DFT results

the (41-53) twin boundary in WC-type TaN; DFT (PBEsol) (remark: not checked against measurements; a lower structure may exist); specific grain boundary energy 3.183 J/m2